Formula, Symmetry, Case, Method, Remark, Result
InAg7O4, P2/m, -, PBE+D3(BJ), -, theoretical Eg 0.22 eV
Ti2CN, Pmmn, +0.8% uniaxial strain along [010], DFT-r2SCAN, -, density of states N(E) averaged over approximately EF ± 0.2 eV 0.281 states/eV per atom; strain energy 0.946 meV atom⁻¹; uniaxial stress (tension positive) 4.107 GPa
hexagonal Ca2Sc2CAs2, "P-6m2, #187", -, SevenNet-l3i5 (machine-learned potential), -, volume per atom 23.1 Å³/atom
Sr2TiPbO6, P4/mmm, -, SCAN, doubtful, reciprocal of the direction-averaged inverse hole effective mass 0.518 m_0